First-principles data

formula, space group, system, functional, remark, result
Ni4AlGaSi2Ge4, P1, 2/2 superlattice, HSE06 hybrid DFT, doubtful: it includes the strain energy of another functional's geometry, formation energy -0.31 eV per atom
MoNi3, Pm-3m, -, rev-vdW-DF2, -, magnetic moment 0.44 μB per atom